compound & space group & case & theory & theoretical E_gap [eV] & measured \\
\hline
In₄AsBi₃ & R3m & on the lattice of Ga4AsBi3 & HSE & 0.00 & - \\
WV₂S₂Se₄ & Cm & - & PBEsol+SOC & 0.00 & - \\
ordered Ge₀.₅Si₀.₅O₂ & Cmmm & -1% biaxial strain in the (001) plane & r²SCANh & 5.15 & - \\
ScHf3N4 & Pm-3m & - & GGA-PBEsol & 0.00 & - \\
niobium monosulfide & Pm3̄m & - & HSE & 0.00 & - \\
krypton & Pm3̄n & at 3 GPa & r²SCAN+D3(BJ) & 7.82 & Kr (solid) at ambient pressure: band gap 11.6 eV (ionization to conduction band bottom) \\
Sr₂ThAg₂S₅ & C2/m & - & HISS+SOC & 2.33 & - \\
K₂HOCl & P2₁/m & - & HSE & 5.49 & - \\
MgZnSeTe & R3m & - & DD-r²SCANH & 3.08 & - \\
RbKLi2Se2 & P4mm & on the lattice of RbKLi2S2 & HSE & 3.87 & - \\
La4N2O3 & C2/m & - & DSH+SOC & 3.21 & - \\
Zr2Au4ZnAl & P-3m1 & - & GGA-PBEsol & 0.00 & - \\
LuBi₂O₄Cl & P4/mmm & - & HSE & 2.49 & - \\
Ga₃AlP₂Sb₂ & Amm2 & - & GGA-PBEsol & 0.18 & - \\
LaNiSi₂ & R3m & on the lattice of SrNiSi2 & PBEsol+DMFT & 0.00 & - \\
cubic strontium chloride & - & +1.2% biaxial strain in the (111) plane & HSE & 6.44 & unstrained SrCl2 (Fm-3m): band gap 7.5 eV \\